DFT (r2SCAN) run on Ga2In2S5Se in C2 finished: hole mass (harmonic mean over directions) = 0.716 m_e
DFT (r2SCAN) run on SnHfS4 in Imma, Al-on-Hf substitution, 1 in 4 finished: substitution energy = 3.19 eV
vdW-DF-cx run on GaAg2S3(010) surface in Cc, 17.9 Å film finished: work function = 6.03 eV
DFT (LDA) run on Ag2Au4Ca in I4/mmm finished: density of states within about 0.2 eV of the Fermi level = 0.322 states/eV per atom
DFT-PBEsol run on GaB4P4Sb in Imm2, neutral B-site vacancy (site 2 of 4), 50-atom cell finished: density of states within about 0.4 eV of the Fermi level = 0.090 states/eV per atom
hybrid DFT (HSE06) run on Ag2AlGaCl2Br6 in P1 finished: energy of mixing from AgGaClBr3 and AgAlClBr3 in the P1 structure = -0.037 meV/atom
N12 run on Sr5AgZn4 in P4/mmm, (110) surface, 10.7 Å film (remark: doubtful: it includes the strain energy of another functional's geometry) finished: surface energy = 0.57 J/m²
hybrid DFT (HSE06) run on pseudolyonsite (V2Cu3O8), S-on-O substitution (site 1 of 4), 1 in 16 (remark: not the ground state) finished: calculated widest gap near the Fermi level = 2.213 eV, calculated gap between filled and empty levels = 2.213 eV, net spin moment of the cell = 6 μB, largest spin moment on one atom = 0.773 μB [measured: undoped V2Cu3O8 (phase not stated): band gap = 2.0 eV (indirect)]
DFT (LDA) run on Pt2B, (010) surface slab, about 8 Å thick, with Ni for the outermost Pt finished: work function = 5.04 eV
DFT-PBEsol run on Au2RhSc in I-4m2 (remark: without LO-TO splitting) finished: top optical phonon = 219 cm⁻¹
hybrid DFT (HSE06) run on Al6P4AsSb in Pm, Te-on-P substitution (site 4 of 4), 1 in 16 finished: calculated widest gap near the Fermi level = 1.144 eV, calculated gap between filled and empty levels = 0.000 eV
hybrid DFT (HSE06) run on RuCoGa2 in Fm-3m, (110) surface, 6.2 Å film finished: calculated band gap = 0.00 eV
hybrid DFT (HSE06) run on GaIn4As2Sb3(100) surface in Imm2, 4.4 Å film finished: calculated band gap = 1.51 eV
PET-OMat-S (machine-learned potential) run on MnAsSe in P21/c finished: lowest optical phonon at the zone centre (negative if imaginary) = 85.63 cm⁻¹
hybrid DFT (HSE06) run on FeLa2BaS5 in I4/mcm, neutral La-site vacancy, 36-atom cell, from the pure elements (remark: doubtful: it includes the strain energy of another functional's geometry) finished: defect formation energy = 6.56 eV
PBEsol+U run on Ba6Ni5O15 in R32, neutral Ni vacancy (site 2 of 3), 26-atom cell finished: net spin moment of the cell = 2 μB, largest spin moment on one atom = 0.338 μB